DFT results

## 4H-carborundum, substitutional lanthanum impurity at the silicon site, 4H polytype, quasi-cubic Si site, q = 0, spin moment 1 μ_B
HSE06 (partly with r²SCAN force constants) + T-matrix results
remark: not checked against measurements; leaves out scattering by the defect's spin or reorientation; from a small supercell, whose images affect the defect strongly; the force constants are rough
lowest resonant phonon-scattering frequency (sharp or broad, from the scattering phase shifts): 2.2 THz